compound  symmetry  functional  result  measured
V$_2$O$_3$  P-1  r2SCAN+U  bandgap pressure coefficient α$_P$ -12.9 meV/GPa; calculated bandgap volume deformation potential α$_V$ 2.45 eV; calculated a$_V$ (lowest direct gap) 2.50 eV; logarithmic volume derivative of the magnetic moment 0.36; bulk modulus of elasticity 190 GPa  V2O3 (α-Al2O3 type (trigonal), R-3c): bulk modulus 168.3 GPa (single crystal, 273 K, adiabatic, Hill average, ultrasonic pulse)
SrMgNi(PO$_4$)$_2$  P-1  r2SCAN+U  bandgap pressure coefficient α$_P$ -39.7 meV/GPa; calculated bandgap volume deformation potential α$_V$ 2.96 eV; calculated a$_V$ (lowest direct gap) 2.89 eV; logarithmic volume derivative of the magnetic moment 0.02; bulk modulus of elasticity 74.7 GPa  -
Ba$_2$GaTiTe$_5$  Cmc2$_1$  r2SCAN+rVV10  bandgap pressure coefficient α$_P$ -28.2 meV/GPa; calculated bandgap volume deformation potential α$_V$ 0.92 eV; calculated a$_V$ (lowest direct gap) 0.87 eV; logarithmic volume derivative of the magnetic moment 0.21; bulk modulus of elasticity 32.7 GPa  -
RbMnF4·H2O  C2/c  r2SCAN+U  bandgap pressure coefficient α$_P$ -68.4 meV/GPa; calculated bandgap volume deformation potential α$_V$ 1.55 eV; logarithmic volume derivative of the magnetic moment 0.08; bulk modulus of elasticity 22.6 GPa  -